Computed values

[rev-vdW-DF2] reaction of adsorbed Mo(NH)(OH) to form adsorbed Mo(H2O)N at the molybdenum/nitrogen-terminated (001) face of beta-phase Mo2N: N–H distance in the transition state, breaking bond = 1.31 Å, forming H-O bond distance at the TS = 1.25 Å, magnitude of the imaginary frequency at the transition state in the rigid-slab approximation = 1320 1/cm, net Bader charge of the adsorbate at the transition state = -0.43 e, ΔZPE‡ (forward) = -0.12 eV